First-principles data

gaseous MoF3Cl2⁺, cation of: dichlorotrifluoromolybdenum / ωB97M-V//ωB97X-D3(BJ) / ground-state spin multiplicity: 1
wurtzite GaN (space group P6$_{3}$mc), vacancy-Ge pair (V$_{N}$–Ge$_{Ga}$), charge 0, atom: Ga with 3 N at 1.96 to 1.98 Å, 1.8 Å from the defect / r²SCAN (remark: the vacancy's electrons may be shared out unevenly) / Bader charge of Ga (ground state): 1.21 e / change in the Bader charge of Ga (from the perfect crystal): -0.40 e
the gas-phase dissociative ionization e⁻ + WClBr3 → WBr3 + Cl⁺ + 2 e⁻ / ωB97M-V//ωB97X-D3(BJ) (remark: not checked against measurements) / thermochemical threshold energy at 0 K: 16.83 eV
gas-phase dissociative ionization e⁻ + tBuSH → tBu + SH⁺ + 2 e⁻, parent molecule: tert-butanethiol / r2SCAN-D4//ωB97X-D3(BJ) (remark: not checked against measurements) / thermochemical threshold energy at 0 K: 13.11 eV